rev-vdW-DF2 run on inward diffusion of B at the Si/Ti-terminated C54-TiSi2(131) surface, axes a < b < c, 1.4 B atoms/nm², from its most stable site on the surface to that up to 2.15 Å deep (remark: not checked against measurements; a lower minimum on the outer side makes the barrier from there higher; the saddle leads to a state with a displaced host atom) finished: overall barrier (without zero-point energy) = 0.40 eV, zero-point correction to the barrier = -0.02 eV, rate prefactor (300 °C) = 7e+12 s⁻¹
BEEF-vdW on rescaled rev-vdW-DF2 geometries run on inward diffusion of F at the Ir(111) surface, 1.7 F atoms/nm², from its most stable site on the surface to that 2.15 to 4.3 Å deep (remark: not checked against measurements; the saddle leads to a state with a displaced host atom) finished: overall barrier (without zero-point energy) = 6.36 eV
r2SCAN+rVV10 on rescaled rev-vdW-DF2 geometries run on N out-diffusion at the Mo/Si-terminated tetragonal MoSi2(110) surface, least tightly bound of 5 adsorbed N per cell (9.3 per nm²), returning to its most stable surface site from its most stable site up to 2.15 Å below, with the others kept on the surface (remark: not checked against measurements; the layer reconstructs the surface, and other reconstructions may be lower; a whole plane shifted sideways, so it may depend on the slab's size) finished: overall barrier (without zero-point energy) = 2.21 eV
HSE06-D3(BJ)//r2SCAN+rVV10 run on β-PbF2 (111) facet, ligand transfer F* + HCl → Cl* + HF, which hands Cl to a top Pb atom (originally bonded to 7 F), cell area 1.35 nm² (remark: r2SCAN+rVV10 missed its lab check on barriers; a higher saddle may lie on the way; no saddle was found; other bonds change too) finished: overall barrier (largest rise from any state to a later one, desorption included) = 0.64 eV